First-principles data

K₃CuMg₂Cl₉ (C2/m, monoclinic) was studied in DFT-HSE06, where its calculated Eg equals 2.4 eV.

Within GW (G0W0 from r2SCAN), Ca₅(BO₃)₃F (Cm, monoclinic) is found to have a calculated Eg of 7.3 eV.

La2MgAg4Sn3 (P-4m2) was studied in DFT-HSE06, where its calculated Eg equals 0.0 eV.

Within DFT-HSE06, Sr₂VS₄ (Pnn2, orthorhombic) is found to have a calculated Eg of 1.8 eV.